When CdInO₄Sc (#160) is calculated with r2SCAN, the hole conductivity effective mass (directional harmonic mean) is 2.172 m0.
We ran HSE06 on Na₂Rh (#225) (remark: doubtful: the run may have ended in a false, metastable or unconverged electronic or spin state) and found that its near-Fermi-level density of states (DOS, window half-width ≈ 0.2 eV) is 1.030 states/eV per atom, its spin polarization around the Fermi energy is -85.74 %, its elastic modulus C11 is 54.16 GPa, its elastic modulus C12 is -2.42 GPa, its elastic modulus C44 is -0.24 GPa and its highest spin moment of any atom is 1.333 μ_B.
When ZrSi₂ (zirconium disilicide) (#139) is calculated with HSE12s (remark: doubtful: it includes the strain energy of another functional's geometry), the energy difference ΔE with respect to the Cmcm phase is 321.4 meV per atom.
We ran LDA on Cr2Ru (Fd-3m) and found that its near-Fermi-level density of states (DOS, window half-width ≈ 0.4 eV) is 0.826 states/eV per atom.
We ran r²SCAN+D3(BJ) on S₂SnTe₂Zr (#156) and found that its elastic modulus C33 is 26.98 GPa, its elastic modulus C44 is 8.97 GPa and its Poisson's ratio νH in the Hill approximation is 0.280.
When BFeY (#129) is calculated with PBEsol+DMFT (remark: doubtful: the result may owe much to the strain of another method's geometry), the largest long-lived d-shell local moment in the paramagnetic state is 0.763 μ_B and the ratio of the quasiparticle effective mass to the band mass is 1.704.
We ran HSE06 on BiO₂Sc₂ (#139) and found that its theoretical band gap is 0.00 eV.
When Sr2Zn4AlGaGe2 (Amm2) is calculated with PBEsol (remark: doubtful: it relaxed to a cell whose proportions differ from the given one's by over 8%), the E_f is -0.38 eV/atom.
We ran HSE06 on LuMgZn (#189) and found that its E_f is -0.26 eV/atom.
When BeAg2Br4 (I-42m) is calculated with HSE06, the theoretical band gap is 3.84 eV.
We ran r2SCAN on Ag₂AuF₆K₃ (#12) (remark: doubtful) and found that its hole conductivity effective mass (directional harmonic mean) is 6.836 m0.
When Bi₂CaO₆ (#162) is calculated with LDA, the cell volume per atom is 14.2 Å3/atom.